rhombohedral MgSe in #160 | DFT-r2SCAN (remark: signs depend on the cell's orientation) | second harmonic generation (SHG) coefficient d33 2.30 pm/V | second harmonic generation (SHG) coefficient d31 -1.72 pm/V | second harmonic generation (SHG) coefficient d22 0.98 pm/V
SrHfSi3O9 in P-6c2, holes | HSE06 + SOC | S (600 K, doping 1e+18 cm⁻³) 764 μV/K | S (600 K, doping 1e+19 cm⁻³) 566 μV/K | S (600 K, doping 1e+20 cm⁻³) 368 μV/K | S (600 K, doping 1e+21 cm⁻³) 172 μV/K
Mg4B6O13 in I-43m, electrons | HSE06 + SOC | S (600 K, doping 1e+18 cm⁻³) -522 μV/K | S (600 K, doping 1e+19 cm⁻³) -326 μV/K | S (600 K, doping 1e+20 cm⁻³) -146 μV/K | S (600 K, doping 1e+21 cm⁻³) -39 μV/K
rhombohedral Sc₂AlMoO₆ in #146 | r2SCAN+U and HSE06 | maximum thickness-shear-mode (TSM) coupling coefficient k² 1.8 % | thin-film piezo coefficient e31f (max.) 0.63 C/m2 | highest figure of merit for piezoelectric energy harvesting 3.2 GPa
hexagonal AlSe in #194, absolute temperature 300 K | r2SCAN+rVV10 | median v_g of heat-carrying phonons along the κ_max direction 2.1 km/s | median heat-carrier lifetime in the most thermally conductive direction 36 ps
MgSe2O7 in P-1 | DFT-HSE06 | ε_∞ 2.47 | refr. index 1.57 | linear birefringence 0.052 | normal-incidence reflectivity from ε_∞ 0.049 | electronic polarisability 11.8 Å³ per formula unit
monoclinic Ge₂V₂O₇ in #15 | r2SCAN+U | axial strain ε_a (%) at a volume strain of 1% 0.84 | percent change in lattice parameter b per 1% change in volume 0.06 | percent change in lattice parameter c per 1% change in volume 0.28
orthorhombic ScSbO₄ in #65 | DFT-r2SCAN | minimum antimony–oxygen bond distance d_min 1.95 Å | minimum scandium–oxygen bond distance d_min 2.07 Å